[PET-OMat-S (machine-learned potential)] MgZn2Se3 (I-4m2): V/N = 24.7 A^3/atom
[r²SCAN+D3(BJ)] monoclinic Nb4C2SeSTe2 (Cm), +0.5% biaxial strain in the (100) plane: density of electronic states g(E) within roughly 0.2 eV on either side of the Fermi level = 0.168 states/eV per atom, strain energy per atom = 0.771 meV atom⁻¹, average in-plane stress (tensile positive) = 1.400 GPa
[PBEsol] tetragonal AgZr2Sn (I4/mmm): single-crystal elastic constant C13 = 104.7 GPa, single-crystal elastic constant C33 = 161.1 GPa, single-crystal elastic constant C44 = 84.07 GPa, direction-averaged ωp = 4.101 eV, bare in-plane plasma frequency ωp,ab = 4.657 eV, ωp ∥ c = 2.659 eV
[r²SCAN] tetragonal Ti3MoRu2 (P4/mmm): lowest zone-center optical phonon frequency (negative if imaginary) = 105.9 cm-1
[SevenNet-0 (machine-learned potential)] monoclinic Ge7C (Cm) (remark: doubtful: it relaxed to a cell whose proportions differ from the given one's by over 8%): isotropic shear modulus μ (Hill approximation) = 18.23 GPa, Hill-averaged Young's modulus = 49.19 GPa, Poisson's ratio (Voigt–Reuss–Hill average) = 0.349, empirically predicted hardness HV = 2.752 GPa, isotropic aggregate VP = 3.802 km s⁻¹, S-wave velocity of the polycrystalline material = 1.829 km s⁻¹
[PET-OMAD-S (machine-learned potential)] orthorhombic WMoRu3Ag3 (Amm2): E_f = 0.40 eV/atom
[DD-RSH-CAM+SOC] monoclinic ScOF: theoretical energy band gap = 8.59 eV
[optB86b-vdW] cubic Rh7Al (Fm-3m): bulk modulus B0 = 259 GPa